When the Si–Si cleavage step in silicon wet etching by aqueous HO2⁻ (cluster model Si(SiH3)(OH)2-SiH3, no O–O cleavage) (1 M etchant, 3 more waters treated explicitly, associative channel) is calculated with ωB97M-V/SMD//B3LYP-D4 (remark: this method missed its lab check), the relative electronic energy of the pre-reactive complex (separated reactants set to zero) is -77.2 kJ mol⁻¹, the electronic energy of the Si–O bond-forming first transition state with respect to the separated reactants is -50.3 kJ mol⁻¹, the electronic energy change on forming the intermediate adduct from the isolated reactants is -70.7 kJ mol⁻¹, the electronic energy of the second transition state relative to the separated reactants (Si-Si breaks and H transfer) is -47.4 kJ/mol and the electronic energy of the product complex relative to the isolated reactants is -165.2 kJ mol⁻¹.
We ran rev-vdW-DF2 on dissociation of adsorbed CH2CCHC(CH2)O into adsorbed CH2CCHCCH2 and an adsorbed O atom on Si-terminated PtSi(011) (axes b < a < c) (remark: this method missed its lab check) and found that its energy barrier for the surface reaction from the adsorbed initial state is 1.68 eV.